First-principles data

amorphous Al2O3 sandwiched between W(110) electrodes with 6.2 additional O atoms/nm², Cl on O's site (1.8 Å into the amorphous Al2O3 from the electrode's outer plane; nearest its centre are Cl at 0.0 Å, W at 2.4 Å and W at 2.4 Å) in a stack by PBEsol on r²SCAN geometries (remark: atoms' shifts narrowly missed their lab check; one small model of the interface; the stack has a lower, rebuilt form; includes a wider rearrangement of the stack; atoms move off their sites) -> defect-induced initial-state O 1s binding-energy shift for one atom 2.9 Å from the defect center (lower-valued of 2 site types at that distance) -0.36 eV, defect-induced initial-state O 1s binding-energy shift for one atom 2.9 Å from the defect center (higher-valued of 2 site types at that distance) -0.10 eV, initial-state contribution to the defect-induced O 1s binding-energy shift ΔEB of an individual atom 3.0 Å from the defect center (algebraically 3rd highest of 3 distinct shifts at that distance) -1.02 eV, defect-induced O 1s XPS binding energy shift in the initial-state approximation for an atom located 3.0 Å from the center of the defect, ranked 2nd of the 3 types there in descending order of value -0.16 eV, initial-state O 1s core-level shift (CLS) in binding energy due to the defect for a single atom at 3.0 Å from its centre (highest in value of 3 inequivalent sites there) 0.90 eV, defect-induced initial-state Al 2p CLS of a single atom at 3.0 Å from the centre of the defect -0.20 eV
monoclinic hafnia, substitutional C on the O site, O sublattice position coordinated by 3 Hf atoms, mean separation 2.08 Å, total spin magnetization 0 μB (charge state +4), 1 μB (charge state +3), metastable state of the +4 defect by HSE06 (remark: it has rearranged away from the named sites; the host also self-traps holes; such values missed their lab check) -> spectral width of the emission at T = 0 K (h⁺ capture, initial q = +3) 0.56 eV
clean GaAs (110) facet, reaction Al(CH3)3(g) → Al(CH3)2* + CH3* (dissociative adsorption; Al(CH3)2 goes to the As atom and CH3 to the Ga atom) at two bonded surface atoms (bare Ga and bare As), 1.35 nm² slab cell by r²SCAN+rVV10 (remark: this method missed its lab check on barriers) -> barrier height referenced to the adsorbed state 0.25 eV, ΔE‡ measured from the infinitely separated reactants -0.98 eV, reverse barrier 0.33 eV
amorphous SiO2 surface with OH at an areal density of 4.1 nm⁻², Cl atom (in a molecule with no bond to the surface; bonded to Si; accepting 2 H bonds from O) of intact adsorbed SiMe3Cl, 0.69 nm⁻² coverage by PBEsol ΔSCF on r²SCAN+rVV10 geometries (remark: its lab check passed, but had no case like this; one small patch, and a learned potential made the glass; the surface is metastable, as it has a lower form) -> Cl 2p3/2 core ionization energy (relative to the vacuum level of the surface with no adsorbate, calibrated using one experimental peak) 205.39 eV
CO adlayer on the Ni(111) surface, simulation cell of 0.85 nm² in the surface plane by optB88-vdW//rev-vdW-DF2 (remark: not checked against measurements; the surface itself rearranges; a forced packing, past saturation) -> average adsorption energy per adsorbate at a coverage of 16.5 nm⁻² (negative if bound) -1.05 eV
indium zinc oxide (amorphous, 1 In per 1 Zn), Zn atom (bonded to 4 O at 1.91 to 2.09 Å), melt-quench model no. 4, without defects by LAK on r²SCAN geometries (remark: such values missed their lab check; a learned potential made the glass) -> ⁶⁷Zn quadrupole coupling C_Q (eQV_zz/h) 16.7 MHz
the gas-phase reaction Al(CH3)BrCl → AlBr + CH3Cl by PBE0-D3(BJ) (remark: not checked against measurements) -> enthalpy change for the reaction at 298 K 290.6 kJ/mol, ΔrS at 298 K, 1 bar 121 J/(mol K)
sphalerite-type GaN with Ca and Zr occupying 8.33% and 8.33% of the cation sublattice, respectively, zero pressure, one Ga40Ca4Zr4N48 SQS by HSE06 on r²SCAN+rVV10 geometries (remark: this method missed its lab check) -> calculated band gap Eg (counting any defect levels) 2.66 eV
otherwise clean Si(001)-(2×1) with one P substituent in the nearest equivalent top site unbonded to the site, reaction BH2* → BH* + H* (decomposition of an adsorbed fragment; the group's H moves to a surface Si atom that is three or more bonds from its site, and its B atom bonds to a surface Si atom that is two bonds from its site) at the two atoms of one dimer (Si-BH2 and Si-H), 2.36 nm² slab cell by HSE06-D3(BJ)//r²SCAN+rVV10 (remark: not checked against measurements; a bare dimer is flat rather than buckled in some state; the surface rearranged as it relaxed) -> ΔrE -0.42 eV, ΔE to the best-site product found -0.67 eV
amorphous indium gallium zinc oxide with an atomic ratio of In:Ga:Zn = 2:2:1, O atom (bonded to 1 In, 1 Ga and 2 Zn at 1.90 to 2.22 Å), melt-quench model no. 7, without defects by r²SCAN (remark: such values missed their lab check; a learned potential made the glass) -> electric quadrupole coupling constant C_Q of the O-17 nucleus 1.21 MHz, asymmetry parameter η of the electric field gradient tensor 0.56
a Si dangling bond (backed by three Si) near the interface of HfO2/SiO2 on Si(001), 0.7 Å into the Si from interface 4, the lower (001) face of Si against SiO2 by HSE06 (remark: one site in one model; this method failed its lab check) -> disproportionation energy U_eff for 2 D^q → D^(q+1) + D^(q−1), q = 0 0.86 eV
bare Mo(110), reaction MoO2Cl2 → MoO2Cl2* (between the inhibitors) at a full inhibitor layer of trimethoxy(propyl)silane (bound by Si(nPr)(OMe)3 → SiC5H13O2* + CH2O* + ½ H2; 2.0 per nm²), 1.54 nm² cell by rev-vdW-DF2//r²SCAN+rVV10 (remark: not checked against measurements) -> reaction energy with the products still adsorbed, referenced to the separated reactants -3.55 eV